DFT results

- beta-Ga2O3 (space group C2/m), Ca(Ga)–Va(Ga), lowest-energy structure taken separately for each charge: r2SCAN (remark: not checked against measurements) relaxation volume (charge -1, Fermi level at the valence band top) 10.8 Å³, relaxation volume (charge -1, Fermi level at the conduction band bottom) 3.6 Å³
- monoclinic HfO2, Ca(Hf)–Ta(Hf), lowest-energy structure taken separately for each charge: HSE06 (remark: not checked against measurements) relaxation volume (charge -2, Fermi level at the valence band top) 6.5 Å³, relaxation volume (charge -2, Fermi level at the conduction band bottom) 6.4 Å³
- quartz-type GeO2, N(O)–N(O), lowest-energy structure taken separately for each charge: DD-r2SCAN (remark: the pair may not be bound; not checked against measurements) relaxation volume (charge -2, Fermi level at the valence band top) 3.0 Å³, relaxation volume (charge -2, Fermi level at the conduction band bottom) -12.1 Å³, slope of the formation energy with tensile biaxial strain in the (001) plane (charge -2, Fermi level at the valence band top) -17 meV/%, slope of the formation energy with tensile strain under uniaxial stress along [100] (charge -2, Fermi level at the valence band top) -6 meV/%
- α-BeO, point defect W(i), lowest-energy state along the hop path: HSE06 (remark: a rival form or path lies close; not checked against measurements) relaxation volume (charge +2, Fermi level at the valence band top) 22.2 Å³, relaxation volume (charge +2, Fermi level at the conduction band bottom) 38.2 Å³
- TiC (titanium carbide) (space group Fm-3m), one F atom captured by the C monovacancy, F in 6-fold Ti coordination: r2SCAN (remark: rough, from a coarse k-mesh) relaxation volume 1.8 Å³
- ZrSi2 (space group Cmcm), He migration by the interstitial mechanism, at the highest saddle for diffusion in three dimensions, He next to 1 Zr and 2 Si: r2SCAN (remark: rough, from a coarse k-mesh) relaxation volume 12.7 Å³
- monoclinic ZrO2 (space group P21/c), N on O's site next to Si on Zr's site, in its lowest form at each charge: r2SCAN (remark: not checked against measurements) relaxation volume (charge +3, Fermi level at the valence band top) -3.6 Å³, relaxation volume (charge +3, Fermi level at the conduction band bottom) -3.3 Å³, slope of the formation energy with tensile biaxial strain in the (001) plane (charge +3, Fermi level at the valence band top) -16 meV/%, slope of the formation energy with tensile strain under uniaxial stress along [100] (charge +3, Fermi level at the valence band top) 10 meV/%
- α-quartz SiO2, C(O)–Mg(Si), lowest-energy structure taken separately for each charge: HSE06 (remark: depends on the cell's size; not checked against measurements) relaxation volume (charge +1, Fermi level at the valence band top) -43.5 Å³, relaxation volume (charge +1, Fermi level at the conduction band bottom) -26.7 Å³